compound & space group & case & functional & result \\
\hline
yellow HgI$_{2}$ & Cmc2$_{1}$, #36 & at 1 GPa & HSE06+D3 & longest I–X distance (X = first-shell neighbor) 2.646 Å; volume change -12.08 % \\
monoclinic GeI$_{2}$Sr$_{4}$Te & P2/m, #10 & [100] axis strained uniaxially by +3% & r2SCAN & longest I–X distance (X = first-shell neighbor) 3.883 Å; strain averaged over the two transverse directions -0.699 % \\